Simulation summary

Task: estimate the LDA result for Co1 Mn1 Ni2(110) surface (Pmmm, #47) (7.9 Å thick film) (remark: not the ground state).
Answer: mean distance to the nearest neighbour 2.337 Å, distance between the film's outermost nuclei 6.071 Å and shortest distance between two atoms 2.159 Å

Q: What does revPBE give for hafnium-site zirconium (site 2 of 2) in Hf3 N4 Ti1 (P-1, #2) (biaxial ε∥ = +1.5% in (010) ({110} in cubic indices), 1/12 substitution)?
A: The density of states within about 0.4 eV of the Fermi level is 0.379 states/eV per atom.

Task: estimate the vdW-DF2 result for a (10-10) film of Sr (about 7 Å thick, with La for the outermost Sr).
Answer: work function 1.43 eV

Q: What does GGA-PBE give for Hf2 O6 Pb1 Sr1 (P4/mmm, #123)?
A: The volume is 14.4 Å³/atom.

Q: What does SevenNet-0 (machine-learned potential) give for Cd4SeSTe2 (Pm)?
A: The energy of mixing from Cd2SeTe and Cd2STe in the P3m1 structure is -0.999 meV/atom.

Q: What does GGA-PBE give for niobium(IV) oxide(110) surface (I41/a, #88) (6.9 Å thick film)?
A: The work function is 3.76 eV.

Task: estimate the GGA-PBE result for Hf1 O8 Zr3(001) surface (Immm, #71) (10.4 Å thick film).
Answer: electron affinity 4.21 eV

Q: What does GGA-PBEsol give for As1 Nb2 P1(010) surface (Imm2, #44) (5.1 Å thick film)?
A: The density of states within about 0.2 eV of the Fermi level is 0.946 states/eV per atom.

Q: What does GGA-PBE give for a neutral carbon vacancy in carborundum (I-4m2, #119) (-1.2% biaxial strain in the (001) plane, 32-atom supercell)?
A: The mean outward shift of the defect site's first shell of neighbours is -0.070 Å and the largest shift of a host atom is 0.237 Å.

Task: estimate the GGA-PBEsol result for sodium-site magnesium in Bi1 Na1 Te2 (R3m, #160) (doped with 25% magnesium).
Answer: lattice constant a 5.115 Å, lattice constant c 19.53 Å, mean distance from the doped site to its 4 nearest neighbours 2.794 Å and change in volume per atom -7.485 %

Task: estimate the revPBE result for a neutral H vacancy (4-fold site) in cotunnite-type CaH2 (Pnma) (24-atom cell, Ca-rich) (remark: doubtful).
Answer: defect formation energy 0.68 eV

Task: estimate the r2SCAN+D3(BJ) result for Bi4 S6 Sb4 Se5 Te1 (Pm, #6).
Answer: mean electron mass 0.20 m_e

Task: estimate the r²SCAN result for oxygen-site chlorine (4-fold site) in Na4 O8 S1 Se1 (F222, #22) (1 in every 16 substituted).
Answer: net spin moment of the cell 1 μB and largest spin moment on one atom 0.216 μB

Q: What does LDA give for Al1 In1 N5 Sc3 (Imm2, #44)?
A: The density is 5.379 g/cm³, the mean distance to the nearest neighbour is 2.154 Å, the lattice constant a is 3.103 Å, the lattice constant b is 4.439 Å, the lattice constant c is 15.54 Å and the mean distance from In to its 6 nearest neighbours is 2.280 Å.

Task: estimate the revPBE result for O8 Ti1 Zr3 (I-42m, #121).
Answer: calculated band gap 3.50 eV

Task: estimate the PBE+D3(BJ) result for sulfur-site arsenic (next to 3 Mo) in Mo1 S2 Se6 W3 (P3m1, #156) (1 in every 6 substituted).
Answer: lattice constant a 3.256 Å, lattice constant c 25.14 Å, mean distance from the doped site to its 3 nearest neighbours 2.529 Å and change in volume per atom 0.125 %

Q: What does PET-OMat-S+D3(BJ) (machine-learned potential) give for tin-site antimony in a sheet of S6 Sn2 Zr1 (1 in every 6 substituted)?
A: The substitution energy is 0.85 eV.

Task: estimate the HSE06@PBE result for a sheet of BiTeI (P3m1) (2 layers).
Answer: calculated band gap 1.69 eV
Experiment gives bulk BiTeI (P3m1) an optical gap of 0.46 eV (E parallel to c, possibly direct transition).

Task: estimate the HSE06@PBE result for Ge1 Si3 Sn2(100) surface (Imm2, #44) (8.2 Å thick hydrogen-passivated film).
Answer: calculated band gap 1.51 eV

Task: estimate the rSCAN result for a nanosheet of germanium carbide (P63/mmc, #194) (2L).
Answer: ionization energy 5.18 eV

Task: estimate the LDA result for S1 Se2 Te1 Zn4(11-20) surface (P3m1, #156) (4.0 Å thick film).
Answer: calculated band gap 3.21 eV

Task: estimate the MACE-MPA-0 (machine-learned potential) result for a neutral Hf vacancy in zinc-blende HfC (F-43m) (32-atom cell, Hf-rich).
Answer: defect formation energy 6.58 eV

Task: estimate the PET-MAD-S 1.6 (machine-learned potential) result for S substituting for Sb (site 2 of 2) in Ga4Sb3Bi (P-4m2) (1 in 12).
Answer: substitution energy 0.01 eV

Q: What does AM05 give for neutral antisite tin on the silicon sublattice (next to 4 Si) in Si7 Sn1 (P-43m, #215) (32-atom supercell, Sn-rich conditions) (remark: doubtful: it includes the strain energy of another functional's geometry)?
A: The defect formation energy is 0.44 eV.